DFT results

1. ordered Cd$_{0.5}$Zn$_{0.5}$Te (R3m, #160), holes: r²SCAN+SOC highest power factor over relaxation time (with a coefficient of at least 100 microvolt per K, 300 K) 4.9 ×10¹⁰ W/(m K² s)